Simulation summary

O_i in the interfacial region of HfSiO4 on Si(001), 0.8 Å into the Si from interface 2, the lower (001) face of Si against HfSiO4, bonded to 2 Si at charge 0, bonded to 1 Hf + 1 Si at charge -2; HISS (remark: one site in one model; shallow levels aren't counted); single stable charge state over the full range of E_F in the Si gap 0.00 e